Simulation summary

With r2SCAN meta-GGA, we obtain for the Ca<sub>5</sub>Pb<sub>3</sub>(10-11) surface in P6<sub>3</sub>/mcm, no. 193 (5.2 Å film) a density of states within about 0.2 eV of the Fermi level of 0.360 states/eV per atom.